DFT results

r2SCAN predicts that Al4Si3C6 in P6_3mc (spin polarisation off) has a volume of 11 Å³/atom.

r2SCAN+DMFT at 600 K with a fixed double counting predicts that Fe3CoNi4B4 in Aem2 (double counting: fixed, bands: r2scan, kelvin: 600) has a magnetic ions' share of the states at the poorer edge of the gap by DMFT, taken as 0 if there is no gap or a wide band sets it of 0.00 %.

r2SCAN+rVV10 gives RuIrTeO6 in P2_1 a volume of 12 Å³/atom.

the RPA on formation and cohesion (on r2SCAN's orbitals) predicts that Al2WO6 in P-31m has a formation energy by the RPA of -2.80 eV per atom and a cohesive energy by the RPA of 6.09 eV per atom.

r2SCAN+rVV10 predicts that In4BiAs3 in I-42m has a bulk modulus of 53 GPa.

r2SCAN+U gives Ni2MoO5 in P-1 an energy of formation of -1.6 eV/atom.

r2SCAN+U predicts that CuMnTeO6 in Pna2_1 has a density of 6.07 g/cm³ and an energy above competing phases of 38 meV/atom.

r2SCAN gives Cs3PrN2 in Cmcm an energy of formation of -0.4 eV/atom.

r2SCAN+rVV10 gives InAl2As3 in I-42d a net moment of 0.0 μB/atom.

a fit to the RPA's screening (on r2SCAN's bands) gives ZnBe2Si3N6 in Pm an inverse range of the screening of 1.48 Å⁻¹.

r2SCAN predicts that PrZn3MnN4 in I4/m has an energy of formation of -0.4 eV/atom.

a fit to the RPA's screening (on r2SCAN's bands) gives chlorate of potash in P-4m2 an inverse range of the screening of 1.37 Å⁻¹.

PBEsol gives K12Ti13Te26 in R-3 a shear modulus of 18 GPa and a Young's modulus of 46 GPa.

r2SCAN gives Ni6Ga3SiAs2 in Pmn2_1 a bulk modulus of 149 GPa.

r2SCAN+rVV10 gives neodymium disulfide in P2_1/c (remark: 4f levels left out) a calculated band gap of 0.6 eV.

r2SCAN predicts that ScPtSi in Pnma has a resistivity times mean free path of 17.8 10⁻¹⁶ Ω m², a resistivity times mean free path, along the best axis of 10.1 10⁻¹⁶ Ω m², a resistivity times mean free path, along the worst axis of 32.7 10⁻¹⁶ Ω m² and a spin polarisation of the current, negative for the minority spin of 0.00 %.

r2SCAN+rVV10 predicts that PtCd in P213 has a volume of 17 Å³/atom.

r2SCAN predicts that SrNiC in P4_2/mmc has an energy of formation of 0.1 eV/atom.

r2SCAN+U gives a Be4VO5(01-11) slab in P3m1 (remark: may be polar) a surface energy of 1.7 J/m2.

HSE06 gives RbK7SrMgW4ReO20(AsO4) in P1 (spin polarisation off) an energy of formation of -2.2 eV/atom.

r2SCAN gives LiLa2V3O6(CO3)2 in P-1 (remark: the magnetic order is undecided) a net moment of 0.1 μB/atom.

r2SCAN gives BaCu3SbO5 in C2/m a net moment of 0.0 μB/atom.

r2SCAN gives Ta2MnCo5B2 in P4/mbm a volume of 11 Å³/atom.

PBEsol+DMFT at 600 K with a fixed double counting predicts that Ta3Cr in Pm-3n (double counting: fixed, bands: pbesol, kelvin: 600) has a magnetic ions' share of the states at the poorer edge of the gap by DMFT, taken as 0 if there is no gap or a wide band sets it of 0.00 %.